Calculated properties

compound & symmetry & case & method & valence band maximum below the vacuum level [eV] \\
\hline
AgBi₂TaTe₂O₁₀ & P1̄, #2 & (100) surface plane & r2SCAN & 5.19 \\
Pb2ZrO4 & P42/mbc & (110) surface & r2SCAN & 4.78 \\
BaSr₃Te₂Se₂ & P4/nmm, #129 & (001) surface plane & r2SCAN & 3.80 \\
CsRhGeSeS₃ & R3̄, #148 & (0001) surface plane & r2SCAN & 4.23 \\
Ca₃(BO₃)₂ & R3̄c, #167 & (0001) surface plane & r2SCAN & 5.46 \\
Si₃O₆S & P2₁, #4 & (100) surface plane & r2SCAN & 5.69 \\
LiCaB₉ & C2/m, #12 & (112̄) surface plane & r2SCAN & 3.58 \\
Ag₂S & P2₁2₁2₁, #19 & (100) surface plane & r2SCAN & 5.62 \\